First-principles data

According to DFT (PBEsol), Mo<sub>2</sub>IrRh (Pmm2, No. 25) has a cell volume per atom of 14.4 Å3/atom.
According to HSE06 hybrid DFT, SrMg<sub>2</sub>TeO<sub>6</sub> (R-3, No. 148) (under an applied pressure of 7.5 GPa) has a calculated bandgap of 5.37 eV.
At the LDA+U level, palladium dioxide (R-3m, No. 166) shows a m<sub>e</sub>* of 0.76 m_e.
At the r2SCAN+D3(BJ)-ATM level, Na<sub>7</sub>SbO<sub>6</sub> (R3, No. 146) shows a total (electronic + ionic) dielectric constant of 8.0.